{"formula": "In0.0625Al0.9375Sb/Al0.375Ga0.625Sb on In0.0625Al0.9375Sb(001)", "xc": "HSE06 with spin–orbit coupling", "conduction band lineup (second layer measured from the first layer) [eV]": -0.300, "valence band lineup (first layer measured from the second layer) [eV]": -0.295, "calculated band gap of the first layer [eV]": 1.52, "calculated band gap of the second layer [eV]": 0.922}
{"formula": "Zn0.625Cd0.375S0.6875Se0.125Te0.1875/Zn0.3125Mg0.6875S0.625Se0.375 on GaAs(110)", "xc": "HSE06 with spin–orbit coupling", "conduction band lineup (second layer measured from the first layer) [eV]": 0.585, "valence band lineup (first layer measured from the second layer) [eV]": 0.954, "calculated band gap of the first layer [eV]": 1.97, "calculated band gap of the second layer [eV]": 3.51}
{"formula": "In0.5Al0.5As0.3125P0.6875/In0.4375Ga0.5625As0.875P0.125 on InP(001)", "xc": "HSE06 with spin–orbit coupling", "conduction band lineup (second layer measured from the first layer) [eV]": -0.641, "valence band lineup (first layer measured from the second layer) [eV]": -0.450, "calculated band gap of the first layer [eV]": 1.81, "calculated band gap of the second layer [eV]": 0.720}
{"formula": "GaAs0.1875P0.8125/Al0.4375Ga0.5625P on Al0.4375Ga0.5625P(001)", "xc": "HSE06 with spin–orbit coupling", "conduction band lineup (second layer measured from the first layer) [eV]": -0.247, "valence band lineup (first layer measured from the second layer) [eV]": 0.414, "calculated band gap of the first layer [eV]": 2.07, "calculated band gap of the second layer [eV]": 2.23}
{"formula": "interface of GaSb with In₀.₁₂₅Al₀.₅₆₂₅Ga₀.₃₁₂₅As₀.₅Sb₀.₅, pseudomorphic on GaSb(001)", "xc": "HSE06 with spin–orbit coupling", "conduction band lineup (second layer measured from the first layer) [eV]": 0.0930, "valence band lineup (first layer measured from the second layer) [eV]": 0.409, "calculated band gap of the first layer [eV]": 0.589, "calculated band gap of the second layer [eV]": 1.09}
{"formula": "interface of CdSe with GaSb, pseudomorphic on GaSb(110)", "xc": "HSE06 with spin–orbit coupling", "remark": "this method failed a lab check: barrier for electrons", "conduction band lineup (second layer measured from the first layer) [eV]": 0.678}
{"formula": "interface of In₀.₆₈₇₅Ga₀.₃₁₂₅As₀.₅₆₂₅Sb₀.₄₃₇₅ with Al₀.₁₈₇₅Ga₀.₈₁₂₅Sb, pseudomorphic on In₀.₆₈₇₅Ga₀.₃₁₂₅As(001)", "xc": "HSE06 with spin–orbit coupling", "conduction band lineup (second layer measured from the first layer) [eV]": 0.801, "valence band lineup (first layer measured from the second layer) [eV]": -0.176, "calculated band gap of the first layer [eV]": 0.199, "calculated band gap of the second layer [eV]": 0.825}
{"formula": "Al0.9375Ga0.0625N/In0.3125Al0.1875Ga0.5N on GaN(0001)", "xc": "HSE06 with spin–orbit coupling", "conduction band lineup (second layer measured from the first layer) [eV]": -1.86, "calculated band gap of the first layer [eV]": 4.93, "calculated band gap of the second layer [eV]": 2.33}
{"formula": "interface of InAs with In₀.₆₈₇₅Ga₀.₃₁₂₅As₀.₃₁₂₅P₀.₆₈₇₅, pseudomorphic on InP₀.₉₃₇₅Sb₀.₀₆₂₅(001)", "xc": "HSE06 with spin–orbit coupling", "conduction band lineup (second layer measured from the first layer) [eV]": 0.383, "valence band lineup (first layer measured from the second layer) [eV]": 0.295, "calculated band gap of the first layer [eV]": 0.325, "calculated band gap of the second layer [eV]": 1.00}
{"formula": "GaN/Al0.5625Ga0.4375N on ZnO(0001)", "xc": "HSE06 with spin–orbit coupling", "conduction band lineup (second layer measured from the first layer) [eV]": 0.643, "calculated band gap of the first layer [eV]": 3.04, "calculated band gap of the second layer [eV]": 3.95}
{"formula": "interface of In₀.₄₃₇₅Al₀.₅₆₂₅As₀.₁₂₅P₀.₈₇₅ with In₀.₁₈₇₅Al₀.₅Ga₀.₃₁₂₅As₀.₃₇₅P₀.₆₂₅, pseudomorphic on GaAs(001)", "xc": "HSE06 with spin–orbit coupling", "conduction band lineup (second layer measured from the first layer) [eV]": 0.00756, "valence band lineup (first layer measured from the second layer) [eV]": -0.172, "calculated band gap of the first layer [eV]": 2.11, "calculated band gap of the second layer [eV]": 1.95}
{"formula": "Si0.09375Ge0.90625/Hg0.125Zn0.6875Cd0.1875S on GaAs(110)", "xc": "HSE06 with spin–orbit coupling", "remark": "this method failed a lab check: barrier for electrons", "conduction band lineup (second layer measured from the first layer) [eV]": -0.378}
{"formula": "interface of GaAs with In₀.₁₈₇₅Al₀.₀₆₂₅Ga₀.₇₅As₀.₈₇₅Sb₀.₁₂₅, pseudomorphic on GaAs(001)", "xc": "HSE06 with spin–orbit coupling", "conduction band lineup (second layer measured from the first layer) [eV]": -0.157, "valence band lineup (first layer measured from the second layer) [eV]": -0.252, "calculated band gap of the first layer [eV]": 1.30, "calculated band gap of the second layer [eV]": 0.895}
{"formula": "interface of GaAs with In₀.₃₇₅Ga₀.₆₂₅As₀.₄₃₇₅P₀.₅₆₂₅, pseudomorphic on GaAs(001)", "xc": "HSE06 with spin–orbit coupling", "conduction band lineup (second layer measured from the first layer) [eV]": -0.00828, "valence band lineup (first layer measured from the second layer) [eV]": 0.180, "calculated band gap of the first layer [eV]": 1.30, "calculated band gap of the second layer [eV]": 1.48}
{"formula": "interface of In₀.₁₈₇₅Al₀.₅Ga₀.₃₁₂₅As with GaAs, pseudomorphic on GaAs(110)", "xc": "HSE06 with spin–orbit coupling", "conduction band lineup (second layer measured from the first layer) [eV]": -0.265, "valence band lineup (first layer measured from the second layer) [eV]": -0.171, "calculated band gap of the first layer [eV]": 1.74, "calculated band gap of the second layer [eV]": 1.30}
{"formula": "interface of In₀.₅Ga₀.₅P with In₀.₃₁₂₅Ga₀.₆₈₇₅P, pseudomorphic on GaAs(001)", "xc": "HSE06 with spin–orbit coupling", "conduction band lineup (second layer measured from the first layer) [eV]": 0.0883, "valence band lineup (first layer measured from the second layer) [eV]": -0.0683, "calculated band gap of the first layer [eV]": 1.94, "calculated band gap of the second layer [eV]": 1.96}